Sb(0001)/BeO(11−20) (wurtzite type) was studied in r2SCAN+rVV10, where its interface spacing equals 3.17 Å. Within r2SCAN+rVV10, Pb(111)/YF₃(010) (β-YF3 type) is found to have an interface spacing of 2.91 Å. Within r2SCAN+rVV10, Os(0001)/Sr-ended SrMoO₃(001) (cubic perovskite type) is found to have an interface spacing of 3.12 Å. In(101)/LiAlO₂(100) (γ-LiAlO2 type) was studied in r2SCAN+rVV10, where its interface spacing equals 2.58 Å.